PBEsol run on Ba₅Sb₄Te₃ (space group P3̄m1, No. 164) finished: ΔE_f = -1.23 eV atom⁻¹
r2SCAN run on Ba₂Sr₄La₃W₆N₁₈ (space group Immm, No. 71) finished: average volume per atom = 15.1 Å3/atom
RPBE run on Ti4WMoBi2 (space group P4/mmm), (001) surface finished: E_ads(H) from RPBE = -0.63 eV
HSE06 run on Ta4V2Re4O29 (space group R32) finished: calculated E_g^dir = 2.36 eV
HSE06 run on Pd₁₁Ge₂Te₂ (space group Fd3̄m, No. 227) finished: calculated E_g = 0.00 eV
a hydrogen-like model (on r2SCAN's band mass) run on Zn₈Ga₄TaSb₃N₁₆ (space group P1, No. 1), vacant nitrogen site (remark: a hydrogen-like estimate) finished: depth of the defect donor level below the conduction band edge (DD-RSH-CAM functional) = 0.02 eV, DD-RSH-CAM energy separation between the deepest anion vacancy level and the nearer band edge = 0.02 eV
r2SCAN+rVV10 run on Zn6As3Br2Cl (space group Pbam) finished: average volume per atom = 23.5 Å3/atom
HSE06 run on CdZnTe₂ (space group I4̄2d, No. 122) finished: calculated E_g = 1.81 eV
r2SCAN run on Li₇Pt₂Ag₉Sn₆ (space group P3m1, No. 156) finished: average volume per atom = 18.2 Å3/atom
r2SCAN run on Ta₂CoIr₃ (space group I4₁md, No. 109), neutral vacant cobalt site finished: ΔM_tot per vacancy = 1.24 μB
r2SCAN+rVV10 run on Sr3Mg2As2Te2 (space group R-3m) finished: mass per unit volume = 4.41 g/cm³, decomposition energy ΔE_d (compound minus competing phases) = 19 meV per atom, cohesion energy = 3.82 eV atom⁻¹
HSE06 run on lithium indate (LiInO₂) (space group R3̄m, No. 166) finished: average volume per atom = 10.9 Å3/atom
r2SCAN+rVV10 run on NaSc₆RuI₁₂ (space group P1, No. 1) finished: K_0 = 20 GPa
HSE06 run on YIn₇Ge₇O₂₄(CO₄) (space group P1, No. 1) finished: calculated E_g = 3.73 eV
r2SCAN run on HfMo₂N₄ (space group Pnnm, No. 58) finished: K_0 = 263 GPa
the study of a defect (r2SCAN+rVV10, against HSE06's band edges) run on NaDyTe₂ (space group R3̄m, No. 166), interstitial hydrogen finished: formation energy of the defect with the Fermi level at mid-gap, under growth conditions that favour it = 1.67 eV, formation energy of H_i⁺ at the VBM = 1.27 eV
r2SCAN run on NbGaAl2 (space group I4/mmm) finished: average volume per atom = 15.8 Å3/atom
HSE06 run on SnGe₂F₈ (space group P2₁/c, No. 14) finished: calculated E_g = 5.15 eV
r2SCAN run on RhIrP (space group P4₂/mmc, No. 131) finished: net magnetization = 0.00 μ_B/atom
r2SCAN run on CuSc₁₅O₁₆(SeO₃)₈ (space group P1, No. 1) finished: rigidity modulus = 51 GPa, Young's modulus of elasticity = 130 GPa
r2SCAN run on LiGdSiO₄ (space group Pnma, No. 62) finished: mass per unit volume = 4.98 g/cm³, decomposition energy ΔE_d (compound minus competing phases) = 24 meV per atom, cohesion energy = 6.28 eV atom⁻¹
r2SCAN run on NiAs-type titanium monoarsenide, (101̄2) surface finished: surface formation energy = 1.43 J/m2
HSEsol run on Cd₁₅Zn₁₆GaPTe₃₁ (space group Cm, No. 8) finished: net magnetization = 0.00 μ_B/atom
r2SCANh run on Ca₄ZnO₅ (space group I4, No. 79) finished: calculated E_g^dir = 4.84 eV, mass per unit volume = 3.91 g/cm³, decomposition energy ΔE_d (compound minus competing phases) = 63 meV per atom